DFT results

According to DFT-PBEsol, CuAuNiSn2 (P3m1) has a lowest optical-branch frequency at the BZ center (negative for an imaginary mode) of 56.98 1/cm.